Calculated properties

- a-InGaZnO4 at a low density of 5.24 g/cm³, O atom (of a hydroxyl; neighbours Ga at 1.84 Å (which has 4 O), Zn at 2.00 Å (4 O); H at 0.982 Å; 0.98 Å from the defect) at interstitial H (charge +1; as a hydroxyl; nearest metals Ga at 2.3 Å, Zn at 2.6 Å, Zn at 2.8 Å, Ga at 3.3 Å and In at 3.5 Å), broadened by 1 eV, energy scale aligned to the experimental peak of ZnO: LAK with a full core hole on r2SCAN geometries (remark: not checked against measurements; a learned potential made the glass) cross-section at the top of the only O K-edge NEXAFS peak 1.35 Mb